Simulation summary

Q: What does DFT-r2SCAN give for monoclinic AsMnS (P2₁/c)?
A: The ρλ figure of merit along the worst transport axis is 71.3 ×10⁻¹⁶ Ω m².

Task: estimate the DFT-r2SCAN result for rhombohedral Al₆AuDy₂Si₄ (R3̄m).
Answer: ρλ figure of merit along the worst transport axis 210 ×10⁻¹⁶ Ω m²

Task: estimate the DFT-r2SCAN result for YIrH5 (Immm).
Answer: ρλ figure of merit along the worst transport axis 766 ×10⁻¹⁶ Ω m²

Q: What does DFT-r2SCAN give for hexagonal Ir₃LaPd₂ (P6/mmm)?
A: The ρλ figure of merit along the worst transport axis is 12.1 ×10⁻¹⁶ Ω m².